Calculated properties

compound & symmetry & case & theory & result \\
\hline
tetragonal Si$_3$CGe$_2$ & #119 & uniaxially strained by -3.6% along [110] & PBEsol & N(E) within ~0.2 eV of E$_F$ 0.123 states/eV per atom; energy relative to the unstrained structure 8.315 meV per atom; stress along the uniaxial loading direction (positive for tension) -4.045 GPa \\
monoclinic LiYI$_4$ & #12 & - & HSE06+D3 & theoretical band gap E$_g$ 3.2 eV \\